r²SCAN+D3(BJ)-ATM predicts that KLiO₆Ta₂ [R3, no. 146] (remark: doubtful: the result may have an error that comes from the set-up or the analysis) has a mean electron mass of 1.07 electron masses.
GGA-PBEsol predicts that HfKLaO₆Ti [Pm, no. 6] (m/n superlattice, m = 1, n = 1) (remark: doubtful) has a mean electron mass of 1.12 electron masses.
GGA-PBE gives BaO₆SrZr₂ [Pmma, no. 51] (m/n superlattice, m = 2, n = 2) a mean electron mass of 0.52 electron masses.
RPBE gives GeSiO4 [P21] a mean electron mass of 0.67 electron masses.
BLYP predicts that chalcopyrite CuGaS2 [I-42d] has a mean electron mass of 0.12 electron masses. Measurements on CuGaS2 (I-42d) find an electron mass of 0.13 m_e (phase-shift-difference).
GGA-PBE predicts that Se₄SnTi [P222₁, no. 17] (m/n superlattice, m = 2, n = 2) has a mean electron mass of 0.42 electron masses.
GGA-PBE predicts that BrClPd [Cc, no. 9] (m/n superlattice, m = 1, n = 1) has a mean electron mass of 0.68 electron masses.
GGA-PBEsol gives Al₂GaInO₆ [Pm, no. 6] (m/n superlattice, m = 2, n = 2) a mean electron mass of 0.30 electron masses.
PBEsol+D3 gives Mg4S2TeSe [R3m] (1 + 1 superlattice) a mean electron mass of 0.22 electron masses.
DFT-LDA gives AlInN₄Sc₂ [I-4m2, no. 119] (m/n superlattice, m = 1, n = 1) a mean electron mass of 0.46 electron masses.
optB88-vdW gives SSeSr [Cmme, no. 67] (m/n superlattice, m = 2, n = 2) a mean electron mass of 0.76 electron masses.
rSCAN predicts that Al₂CsF₈K [P-4m2, no. 115] (m/n superlattice, m = 2, n = 2) has a mean electron mass of 0.55 electron masses.
GGA-PBE predicts that Zn4TeSeS2 [P-4m2] (2 + 2 superlattice) has a mean electron mass of 0.12 electron masses.
GGA-PBE predicts that SSeTeZn₃ [Cm, no. 8] has a mean electron mass of 0.10 electron masses.
GGA-PBEsol gives Li2SrTa2O7 [I4/mmm] a mean electron mass of 0.41 electron masses.
GGA-PBEsol gives InAlGaN3 [Pmm2] (1 + 1 superlattice) a mean electron mass of 0.15 electron masses.
GGA-PBE predicts that HfLaO₆RbZr [Amm2, no. 38] (m/n superlattice, m = 2, n = 2) has a mean electron mass of 0.76 electron masses.
PBEsol+D3(BJ) predicts that K2ClI [R-3m] has a mean electron mass of 0.37 electron masses.
GGA-PBEsol gives calcite-type AlBO3 [R-3c] a mean electron mass of 0.94 electron masses.
revPBE predicts that zinc-blende AlP [F-43m] has a mean electron mass of 0.33 electron masses.
GGA-PBEsol predicts that MgCdZn2O4 [Pm] (1 + 1 superlattice) has a mean electron mass of 0.16 electron masses.
GGA-PBE predicts that AlAsInP [Pmm2, no. 25] has a mean electron mass of 0.09 electron masses.
GGA-PBEsol gives Al₃As₂Ga₃P₂Sb₂ [Pm, no. 6] (m/n superlattice, m = 1, n = 1) a mean electron mass of 0.15 electron masses.
GGA-PBEsol gives Al3P2As [Cm] (remark: doubtful) a mean electron mass of 0.32 electron masses.
PBE+D3(BJ) predicts that BeBrCl [Pbam, no. 55] (m/n superlattice, m = 1, n = 1) has a mean electron mass of 0.47 electron masses.
r²SCAN predicts that GaInSSe [Pm, no. 6] (m/n superlattice, m = 1, n = 1) has a mean electron mass of 0.33 electron masses.
SCAN gives Mg₃O₂S [P-3m1, no. 164] a mean electron mass of 0.31 electron masses.
GGA-PBE predicts that Cd₃S₂Te₂Zn [Pm, no. 6] (remark: doubtful: the gap is so narrow that the bands may be inverted) has a mean electron mass of 0.06 electron masses.
r²SCAN predicts that GeKSb [P6₃mc, no. 186] has a mean electron mass of 0.09 electron masses.
revPBE predicts that AlAs₂In₃P₂ [Cm, no. 8] (m/n superlattice, m = 2, n = 2) has a mean electron mass of 0.04 electron masses.
vdW-DF-C09 predicts that AlAs₂Ga [Pmc2₁, no. 26] has a mean electron mass of 0.09 electron masses.
LAK predicts that Ag2TaNbO6 [R32] (2 + 2 superlattice) has a mean electron mass of 0.51 electron masses.